DFT results

compound  method  remark  result
single Fe atom on free-standing monolayer 1H-MoSe2 with a V_MoSe6 vacancy complex (one Mo and its six Se neighbours missing)  rev-vdW-DF2 on r²SCAN+rVV10 geometries  not checked against measurements; the empty opening is metastable; assumes that the spin changes freely; leaving the opening costs more; a lower state that displaces an atom of the sheet isn't counted  out-of-plane migration barrier through the layer, starting at the deepest site 0.51 eV
single carbon atom on a pristine suspended single-layer 1H-WS2 membrane  rev-vdW-DF2 on r²SCAN+rVV10 geometries  r2SCAN+rVV10 missed the one such barrier measured; the top is a crossing of two spin states, not a saddle; a lower state that displaces an atom of the sheet isn't counted; partly strain, at r2SCAN+rVV10's lattice constant  penetration barrier with respect to the deepest adsorption minimum 1.87 eV
one Y atom on suspended single-layer 1T-PtS2 with a closest-spaced pair of V_S, one per face  RPBE on r²SCAN+rVV10 geometries  not checked against measurements; the empty opening is metastable; leaving the opening costs more; a lower state that displaces an atom of the sheet isn't counted  out-of-plane migration barrier through the layer, starting at the deepest site 1.54 eV
single Zr atom on free-standing monolayer 1H-MoSe2 with a V_MoSe6 vacancy complex (one Mo and its six Se neighbours missing)  HSE06+rVV10 on r²SCAN+rVV10 geometries  not checked against measurements; the empty opening is metastable; leaving the opening costs more  out-of-plane migration barrier through the layer, starting at the deepest site 0.85 eV
single V atom on free-standing monolayer 1H-WSe2 with one Se of the top layer substituted by O  rev-vdW-DF2 on r²SCAN+rVV10 geometries  not checked against measurements; the path crosses beside the opening; assumes that the spin changes freely; a lower state that displaces an atom of the sheet isn't counted  out-of-plane migration barrier through the layer, starting at the deepest site 1.56 eV
isolated Nb atom on free-standing monolayer 1H-MoS2 with one Re-for-Mo substitution  r²SCAN+rVV10  not checked against measurements; assumes that the spin changes freely; a lower state that displaces an atom of the sheet isn't counted  out-of-plane migration barrier through the layer, starting at the deepest site 2.82 eV
Zr single atom + 21.8° 5/7 tilt GB (N-N bonds) in free-standing h-BN monolayer  r²SCAN+rVV10  not checked against measurements; the highest hop lies on one face, not in the crossing; assumes that the spin changes freely  out-of-plane migration barrier through the layer, starting at the deepest site 3.68 eV